DD-r2SCAN gives a nearest-neighbor Al_Y–Zr_Y pair in cubic Y2O3 (in its lowest form at each charge) (remark: the supercell may bias an open shell's anisotropy; not checked against measurements) a lowest principal value of the elastic dipole tensor for q = +2, EF = E_VBM (positive = expansive) of -19.6 eV, an intermediate principal component of the defect elastic dipole in charge state +2, Fermi energy at the valence-band maximum, positive for a defect that expands the host of -18.0 eV and a highest principal component of the elastic dipole tensor, P_max (charge state +2, Fermi level at the valence band maximum, positive for expansion of the host) of -15.7 eV.
B3LYP-D4/C-PCM with no outer waters gives [Pd(C10H12N2O8)]²⁻ in aqueous solution (square planar, singlet, ligand bound by 2 amine N and 2 carboxyl O; ligand, in any protonation state: ethylenediaminetetraacetate) a shortest Pd–N(amine) bond length of 2.035 angstrom, a longest bond from Pd to a ligand amine N of 2.041 angstrom, a smallest bond length r(Pd–O) to a ligand carboxyl group of 2.049 angstrom and a greatest interatomic distance between palladium and a carboxyl oxygen bonded to it of 2.068 angstrom.
r2SCAN on HSE06 geometries gives a Fe_La center in A-type La2O3 (charge +1, spin 3, about Cs symmetry, nucleus: O with 1 Fe at 1.91 Å and 3 La at 2.50 to 2.62 Å, 1.91 Å from the atom with the most spin) a CQ(¹⁷O) of -1.63 MHz and a Voronoi spin population of the atom of 0.207 electrons.
optB88-vdW//rev-vdW-DF2 predicts that the elementary step Mo(PF3)3* → Mo(PF3)2* + PF3* over the Si termination of hexagonal MoSi2(10-11) (remark: this method puts whole depositions too far uphill) has a ΔE of reaction with adsorbates at infinite separation of 0.42 eV.
harmonic transition-state theory on r2SCAN+rVV10//rev-vdW-DF2 gives CH2CCH2O* → CH2CCH2* + O* on Co(0001) (remark: the same calculation in rev-vdW-DF2 missed its lab check on barriers; the program warned about an electronic state) a common logarithm of the rate constant of the back reaction in s⁻¹ per site, at 300 °C and unit coverages of 5.4.
DFT (r2SCAN) gives Ge-substituted AlP (F-43m, P-site dopant fraction 6.25%, dopant concentration 1.5×10²¹ cm⁻³) (periodic array of neutral dopants, at the undoped r2SCAN lattice, no spin-orbit coupling) (remark: not checked against measurements; its carriers are neither clearly free nor bound; the valence band edge is ill-defined) a calculated Ē(Ge p, gap) − EV of 0.05 eV, a calculated Ge p gap-state band bottom, measured from the valence-band maximum of -0.22 eV, a calculated top of the germanium p in-gap level with respect to the valence-band top of 0.39 eV, an electron occupancy of the Ge p-derived defect level in the gap of 89 % and a percentage of the Ge p defect level within the gap projected onto Ge of 33 %.
rev-vdW-DF2 predicts that (CH3)3CNH2 adsorbed on Cl-precovered Mo(110) with 8.0 Cl atoms per nm² (1.12 nm² cell) (remark: the layer rearranges into a higher form than its reference, and a lower one may exist) has a sum of net atomic Bader charges over the adsorbate of 0.09 e, a Δφ on adsorption of -0.40 eV and a wavenumber of the stiffest harmonic adsorbate mode of 3346 cm⁻¹.
DFT (r2SCAN) gives Sn migration by the interstitial mechanism in MgO [Fm-3m] (path: the lowest for long-range travel, charge +4) (remark: not checked against measurements) an activation energy for migration of 3.37 eV, an activation volume for migration (positive when the barrier increases with pressure) of 9.3 Å³, a biaxial strain sensitivity of the activation energy for migration, (001) plane, tension positive, signed minimum over orientations of -513 meV/%, a highest slope of migration energy vs. tensile biaxial strain in the (001) plane among hop orientations of 55 meV/%, a lowest (signed) strain coefficient of the migration energy among orientations, under uniaxial tension along [110] of -291 meV/% and a largest (most positive) strain coefficient of the migration energy among orientations, under uniaxial tension along [110] of 35 meV/%.
DFT (r2SCAN) predicts that a nearest-neighbor Cu_Ga–Li_i pair in ZB GaAs (charge -1, C3v symmetry, atom: the defect's Li, with 1 Cu, 3 Ga and 6 As as neighbours) has an Einstein wavenumber ν̃_E in the stiffest direction with the remaining atoms held fixed of 359 cm⁻¹, an Einstein wavenumber along the intermediate principal axis (all other atoms fixed) of 315 cm⁻¹ and a lowest principal Einstein frequency of the atom with the rest of the lattice held fixed of 315 cm⁻¹.
HSE06 at r2SCAN's lattice predicts that a nearest-neighbor Sc_Hf–Si_Hf pair in ZrHfO4 [Pc] (polar orthorhombic phase, Hf and Zr in alternate (001) planes, charge -1, C1 symmetry, local vibrational mode: the 2nd highest of 3, mainly a stretch of O-Si) (remark: its lab check passed, but had no case like this; the structure may be metastable in r2SCAN) has a harmonic vibrational frequency of 887 cm⁻¹.
HISS gives Ba on Hf's site next to Ta on Hf's site in monoclinic HfO2 [P21/c] (net spin 1 μB at charge 0 and 0 μB at charge -1, in a metastable form at charge -1) (remark: one charge is never the lowest (negative U)) a generalised configuration coordinate offset ΔQ between the 0 and -1 charge states of 4.85 amu^½ Å and a largest atomic displacement between the 0 and -1 charge states of 0.32 angstrom.
r2SCAN with a full core hole gives an O atom (neighbours Ga at 1.80 Å (which has 4 O), Ga at 1.88 Å (4 O), In at 2.13 Å (5 O); 1.42 Å from the defect) at an O vacancy (charge +2; the missing O was bonded to 1 In and 2 Ga; nearest metals Ga at 1.7 Å, Ga at 1.9 Å, In at 2.2 Å, In at 3.2 Å and Ga at 3.5 Å) in amorphous indium-gallium oxide (1:2 In:Ga) (remark: such values missed their lab check; a learned potential made the glass) an O K-edge absorption onset shift relative to the same atom without the defect of 0.42 eV and a shift in the center of gravity of the O K-edge absorption relative to the same atom without the defect of -0.22 eV.
BEEF-vdW on rev-vdW-DF2 geometries predicts that an ordered monolayer of the amine C18H39N (R-NH2 → RNH2*, R = octadecyl) on bare Re(0001) (4.36 molecules per nm², 2 per cell) (remark: not checked against measurements) has a SAM formation energy per molecule vs the unfunctionalized surface and gas-phase precursor (negative if exothermic) of -1.71 eV and a φ (uncoated substrate) of 5.23 eV.
optB86b-vdW gives a stack of two WSSe monolayers with opposing dipoles (S-W-Se/Se-W-S) in the AbA BcB arrangement (under a vertical pressure of 1 GPa, sites lettered from the bottom, anions in capitals) (remark: not checked against measurements) a VBM relative to the vacuum level above of -5.824 eV and an E_CBM w.r.t. the vacuum above the top surface of -4.427 eV.
RPBE//rev-vdW-DF2 predicts that the reaction HI* → H* + I* on Si-terminated tetragonal WSi2(112) precovered with 14.5 F per nm² (1.24 nm² cell) (remark: the layer has a lower arrangement that the search missed; the surface itself rearranges; counts from the reactant's rearranged layer; the top may be too high, as its layer is in a higher form than the reactant's; may include a further rebuilding of the surface) has an Ea,app (from the gas-phase reactant) of 1.38 eV and a transition-state destabilization relative to the clean surface, both energies referenced to the gas (positive = less stable) of 1.27 eV.
rev-vdW-DF2 gives SiCl4 adsorbed on the I-precovered Si-terminated C54-TiSi2(111) surface (5.9 I/nm²) (1.36 nm² cell) (remark: the layer has a lower arrangement that the search missed) a maximum Cl-Si bond length within the adsorbate of 2.04 angstrom.
hybrid DFT (HSE06) gives a nearest-neighbor C_S–V_S pair in molybdenite (MoS2) [P6_3/mmc] (2H polytype, at the measured lattice, charge -1, Cs but nearly C3v symmetry) an average distance between the defect C atom and 3 neighboring Mo atoms of 1.958 angstrom.
r2SCAN with semicore states predicts that an O atom (bonded to 1 In and 2 Ga at 1.81 to 2.06 Å) in amorphous multicomponent oxide with In, Ga and Zn cations in a mole ratio of 2:3:1 (defect-free, quenched sample 3) (remark: such values missed their lab check; a learned potential made the glass) has a nuclear quadrupole coupling constant C_Q of ¹⁷O of 6.05 MHz.
LC-ωPBE-D3(BJ)/SMD//B3LYP-D4 gives HF-promoted aqueous Si–Br hydrolysis in Si(SiH3)3–Br (a model cluster for Si after halogen etching) (3 further explicit waters, etchant at 1 mol/L, associative path) (remark: this method missed its lab check; no saddle was found, so a constrained structure stands in for it) a ΔG_TS1 relative to the sum of the isolated reactants (Si–O bond making, T = 25 °C) of 37.9 kJ/mol.
DFT (r2SCAN) gives an O atom (bonded to 2 In, 1 Ga and 1 Zn; 3.41 Å from the defect) at interstitial H (charge -1; as H on metal; nearest metals In at 1.8 Å, In at 1.9 Å, In at 3.1 Å, In at 3.3 Å and Ga at 3.4 Å) in amorphous multicomponent oxide with In, Ga and Zn cations in a mole ratio of 3:1:1 (remark: not checked against measurements; a learned potential made the glass; usually not the lowest form at this charge; without the cell's charged background, about 0.2 eV higher per unit of positive charge; with the core hole its sign may differ) an initial-state O 1s core-level binding energy shift relative to the O average in the defect-free film of 0.36 eV and an O 1s binding energy shift in the initial-state approximation, relative to the same atom without the defect of -0.07 eV.
r2SCAN on r2SCAN+rVV10 geometries predicts that a surface Al atom (bonded to 3 N, and to F of the adsorbate; 0.1 Å above the adsorbate-free surface's top heavy atom; one of 2 alike) beside intact adsorbed BF3 on clean AlN(10-10) slab (coverage 1.08 per nm²) (remark: at best metastable, as a reacted form is lower; a bond of the surface opens) has a ground-state Bader charge of Al of 2.41 e and a q_Bader(Al) with the core hole (hole charge included) of 2.72 e.
optB88-vdW//rev-vdW-DF2 gives SiH(CH3)3(a) → SiH(CH3)2(a) + CH3(a) on silicon-precovered iridium (111) at 7.8 Si nm⁻² (1.03 nm² cell) (remark: the same calculation in rev-vdW-DF2 missed its lab check on clean surfaces' barriers) a forward activation barrier from the adsorbed reactant of 1.32 eV, an Ea,app (from the gas-phase reactant) of 0.82 eV and a transition-state destabilization relative to the clean surface, both energies referenced to the gas (positive = less stable) of 0.30 eV.
ωB97M-V/SMD//B3LYP-D4 predicts that Si–Ge bond cleavage in SiH(GeH3)(SiH3)-GeH3 (a cluster model of SiGe) by OH⁻ in aqueous solution (3 further explicit waters, etchant at 1 mol/L, associative path) (remark: this method missed its lab check; ωB97M-V's barriers for Ge and SiGe are far above those from measured etch rates) has a gas-phase electronic contribution to the activation free energy at 25 °C of -91.8 kJ/mol, a solvation part of ΔG_act (continuum model, T = 25 °C) of 76.2 kJ/mol, a zero-point component ΔE_ZPE of the Gibbs activation energy at 25 °C of 10.9 kJ/mol, a thermal correction to ΔH‡ at 25 °C (ZPE not included) of -2.3 kJ/mol and an entropic barrier −TΔS‡ at 25 °C of 59.0 kJ/mol.
RPBE gives H at the Rh(111)/α-quartz SiO2(0001) coincidence interface with O-terminated SiO2 (one solute atom per 0.81 nm², matched at 13:4 surface cells, rotated by 13.9°, SiO2 strained by -1.5% and -1.5%) (remark: the same calculation in r2SCAN missed its lab check; an idealized interface, with no sites tried inside the SiO2; the fracture surfaces are metastable; the bare oxygen-rich face may have a lower form) a free-surface minus interface segregation energy per solute atom (Rice-Wang, negative = embrittling), with the solute on the Rh fracture surface of -0.08 eV.
optB88-vdW//rev-vdW-DF2 predicts that SiCl_ads → Cl_ads + Si_ads on the (100) surface of rhodium (remark: the same calculation in rev-vdW-DF2 missed its lab check) has a forward activation barrier from the adsorbed reactant of 0.76 eV.
hybrid DFT (HSE06) gives an O atom (bonded to 3 Zr at 2.00 to 2.22 Å; 2.2 Å from the defect's centre; 5.2 Å into the amorphous Hf0.5Zr0.5O2 from the interface) at an O vacancy (charge -2; 5.6 Å into the amorphous Hf0.5Zr0.5O2 from the interface) in a stack of amorphous Hf0.5Zr0.5O2 on amorphous SiO2 (remark: one small model of the interface; includes a wider rearrangement of the stack) a net charge on O from ground-state IAO population analysis of -0.77 e.
DFT (r2SCAN) predicts that a Pt_C center in cubic diamond (C) (net spin 3 μB at charge -1 and 2 μB at charge -2) (remark: one charge would lose its carrier to a band; such values missed their lab check) has an E(q = -1, Req of q = -2) − E(q = -1, Req of q = -1) of 0.18 eV, a Huang–Rhys factor on the q = -1 potential energy surface, starting from the q = -2 structure of 6.4, a 1D effective phonon energy ħΩ, charge -1, -1/-2 CCD of 28 meV, an E(q = -2, Req of q = -1) − E(q = -2, Req of q = -2) of 0.14 eV, a Huang–Rhys factor on the q = -2 potential energy surface, starting from the q = -1 structure of 5.0 and a 1D effective phonon energy ħΩ, charge -2, -1/-2 CCD of 27 meV.
r2SCAN-D4/SMD//B3LYP-D4 predicts that Si–O bond hydrolysis of Si(OH)3-OH in water (no further explicit waters, etchant at 1 mol/L, associative path) (remark: this method missed its lab check) has a Gibbs free energy of the reactant complex relative to the separated reactants at 25 °C of 3.1 kJ/mol, a ΔG_TS1 relative to the sum of the isolated reactants (Si–O bond making, T = 25 °C) of 104.3 kJ/mol, a ΔG(separated reactants → intermediate adduct) at 25 °C of 99.8 kJ/mol, a ΔG_TS2 (Si-O breaking + H transfer, T = 25 °C, relative to the free reactants) of 130.5 kJ/mol and a Gibbs free energy change from the separated reactants to the product complex at 25 °C of 4.4 kJ/mol.
LAK on r2SCAN geometries gives an O atom (bonded to 2 In and 1 Zn; 3.94 Å from the defect) at interstitial H (charge -1; as H on metal; nearest metals Zn at 1.7 Å, Ga at 2.0 Å, Zn at 2.0 Å, Ga at 3.1 Å and Zn at 3.2 Å) in amorphous In-Ga-Zn oxide (In:Ga:Zn = 2:1:2) (remark: such values missed their lab check; a learned potential made the glass; usually not the lowest form at this charge) a nuclear quadrupole coupling constant C_Q of ¹⁷O of 5.02 MHz.
DD-PBE0 on HSE06 geometries predicts that a nearest-neighbor Mg_Al–Zn_Al pair in alpha-Al2O3 (charge 0, spin 1, about C1 symmetry, nucleus: Zn with 6 O at 1.92 to 2.24 Å, part of the defect, 2.24 Å from the atom with the most spin) (remark: the isotropic part lacks core polarization) has a ⁶⁷Zn isotropic hyperfine interaction A_iso of -60.9 MHz and an axial hyperfine parameter b(⁶⁷Zn) (where A∥ = a + 2b) of -5.73 MHz.
r2SCAN with half a core hole gives the mean spectrum of 8 random O atoms in amorphous gallium-zinc oxide (5:1 Ga:Zn) (defect-free, quenched sample 6, 1 eV broadening, energy scale calibrated to ZnO's measured peak) (remark: not checked against measurements; a learned potential made the glass) a maximum cross section σ_max of the sole O K-edge absorption peak of 1.10 Mb.
r2SCAN+rVV10 + harmonic transition-state theory on rescaled r2SCAN geometries and vibrations gives migration of the H interstitial in TaSi2 [P6_222] (no tunneling, in the fastest direction, along [001]) (remark: not checked against measurements) a log₁₀ D (D in m²/s) at 100 °C of -12.6, a log₁₀ D (D in m²/s) at 400 °C of -9.6, a log₁₀ D (D in m²/s) at 800 °C of -8.1, an effective activation energy of diffusivity, −kB d(ln D)/d(1/T), at 400 °C of 0.53 eV and a common logarithm of the diffusion frequency factor D₀ in m²/s at 400 °C of -5.6.